Computed values

compound	symmetry	theory	remark	result
monoclinic Ni₃Sn₄(001)/tetragonal Sr₂Nb₅O₉(001) stack	-	r2SCAN+rVV10	-	work of separation 1.19 J/m²; shortest distance across 2.07 Å; contact potential 1.43 eV
GaAs(001) with a RuAl overlayer	-	r²SCAN	-	interface energy 1.05 J/m²
hexagonal NiSb(101̄1) on top of rhombohedral RbIO₃(112̄0)	-	r2SCAN+rVV10 with HSE06 band edges	this method failed a lab check: a barrier's change between two metals on one substrate	electron barrier 0.372 eV; hole barrier 3.22 eV
rhombohedral NaHoS₂(101̄4) grown on cubic BaSnO₃(100)	-	r2SCAN+rVV10 with HSE06 band edges	4f levels left out	valence offset (film less substrate) 1.89 eV; conduction offset (film less substrate) 2.42 eV
hexagonal Sr(101̄0)/hexagonal SrIn₂P₂(0001) stack	-	r2SCAN+rVV10	this method failed a lab check: work of separation	work of separation 2.06 J/m²
CuZn(110)/W₂C(101)	-	r2SCAN+rVV10	-	work of separation 3.17 J/m²; work of adhesion (at most twice the metal's surface energy) 3.17 J/m²; contact angle 16.0 degrees; spacing 1.86 Å
hexagonal Nb₂GaC(0001)/hexagonal AuSn(101̄0) stack	-	r2SCAN+rVV10	-	work of separation 3.18 J/m²; shortest distance across 2.83 Å; contact potential 0.331 eV
α-Li₃N(101̄0) grown on cubic GaAs(111)B, fit 2	-	r2SCAN+rVV10 with HSE06 band edges	-	valence offset (film less substrate) -0.760 eV; conduction offset (film less substrate) -0.0593 eV
P-6m2 WN(10-10) on F-43m SiGe(110)	-	r2SCAN+rVV10 with HSE06 band edges	this method failed a lab check: a barrier's change between two metals on one substrate	electron barrier 0.443 eV; hole barrier 0.565 eV
rutile-type IrO₂(110)/cubic BaTe(100) stack	-	r2SCAN+rVV10	this method failed a lab check: work of separation	work of separation 1.44 J/m²
hexagonal Mg(101̄1)/monoclinic LuNbO₄(110) stack	-	r2SCAN+rVV10	-	shortest distance across 2.05 Å; interface dipole 1.95 eV
cubic C(100)/rhombohedral CdCN₂(011̄2) stack	-	r2SCAN+rVV10	-	work of separation 2.26 J/m²; shortest distance across 1.28 Å; interface dipole 0.270 eV
Sr₂Cu₃O₅	#65	r2SCAN+rVV10	-	energy of formation -1.75 eV/atom
cubic CsCl(110) grown on hexagonal ZnO(112̄0)	-	r2SCAN+rVV10 with HSE06 band edges	-	valence offset (film less substrate) -0.360 eV; conduction offset (film less substrate) 3.71 eV
Sr on CdS(0001)	-	r²SCAN	-	interface energy -4.79 J/m²
cubic TaC(100)/NaCl-type KH(100) stack	-	r2SCAN+rVV10	-	shortest distance across 1.92 Å; interface dipole 2.31 eV